When the (100) surface of LiBeAs (space group P4/nmm) (11.2 Å film) is calculated with MACE-MPA-0 (machine-learned potential), the surface formation energy is 0.6 J m-2.